Q: What does r2SCAN with semicore states give for an O atom (bonded to 1 In, 1 Ga and 2 Zn at 1.85 to 2.18 Å) in low-density a-InGaZnO₄ (ρ = 5.53 g/cm³) (melt-quench model no. 8, without defects) (remark: such values missed their lab check; a learned potential made the glass)?
A: The NQCC C_Q for ¹⁷O is 2.17 MHz.

Task: estimate the r2SCAN ΔSCF on r2SCAN+rVV10 geometries result for an N atom (in C12H31MoN4; bonded to C and Mo; accepting an H bond from O; one of 2 alike) of reacted Mo(NtBu)2(NMe2)2 (turned into C12H31MoN4 (with H from the slab, on O)) on a-SiO₂ functionalized with OH at 4.1 groups/nm² (at a coverage of 0.34/nm²) (remark: its lab check passed, but had no case like this; one small patch, and a learned potential made the glass; the surface is metastable, as it has a lower form; other products may be lower).
Answer: N 1s XPS binding energy referred to the vacuum level of the surface before adsorption and calibrated to a single measured peak 402.28 eV